Calculated properties

heavily doped AlP (F-43m) with 1.56% substitution of Al by Ge ([Ge] = 3.8×10²⁰ cm⁻³), periodically doped with neutral impurities, r2SCAN cell parameters from before doping, excluding SOC; LAK on r²SCAN geometries (remark: not checked against measurements; dopant states pin the Fermi level, so the carrier count is an estimate); mean energy of the majority-spin Ge s level in the conduction band (above the valence band edge): 2.45 eV; bottom of the majority-spin Ge s level in the conduction band (above the valence band edge): 2.25 eV; top of the majority-spin Ge s level in the conduction band (above the valence band edge): 2.52 eV; filling of the majority-spin Ge s level in the conduction band: 62 %; share on Ge of the majority-spin Ge s level in the conduction band: 29 %